Simulation summary

Formula  Space group  Theory  Result
FeVSe2  P21/c  r2SCAN+rVV10  geometric thickness of one layer (without vdW radii) 4.03 angstrom; basal spacing of the crystal 6.61 angstrom; shortest distance between atoms in adjacent layers 3.73 angstrom
MnGeO2  P21  r2SCAN+U+rVV10  geometric thickness of one layer (without vdW radii) 5.61 angstrom; basal spacing of the crystal 7.42 angstrom; shortest distance between atoms in adjacent layers 2.75 angstrom
Cu2CrSe4  I-42m  r2SCAN+rVV10  geometric thickness of one layer (without vdW radii) 2.78 angstrom; layer strain upon isolation from the bulk 0.0 %; basal spacing of the crystal 5.27 angstrom; shortest distance between atoms in adjacent layers 3.67 angstrom
LiBH4·H2O  P21/c  r2SCAN+rVV10  geometric thickness of one layer (without vdW radii) 3.96 angstrom; basal spacing of the crystal 5.39 angstrom; shortest distance between atoms in adjacent layers 1.88 angstrom